{"compound": "an As dangling bond (backed by one As, one Ga and one In) with added H near the interface of Al2O3 on As-terminated In0.5Ga0.5As(001)", "system": "0.9 Å into the In0.5Ga0.5As from interface 1, the upper As-terminated (001) face of In0.5Ga0.5As against Al2O3", "method": "TASK", "remark": "one site in one model; shallow levels aren't counted; a lower structure may be missing; includes a wider rearrangement of the stack; the defect moves or rebonds away from this site", "stable defect charge at EF − EV = 0, with EV that of In₀.₅Ga₀.₅As [e]": 0.00, "most stable defect charge when the Fermi energy is at the bottom of the In₀.₅Ga₀.₅As conduction band [e]": -2}